First-principles data

| crystal | case | theory | minimum I-Cu distance between adsorbate I and surface Cu [Å] |
|---|---|---|---|
| CH$_3$I on an otherwise clean Cu(111) surface | intact molecule, surface coverage 1.14 nm^-2 | RPBE | 2.88 |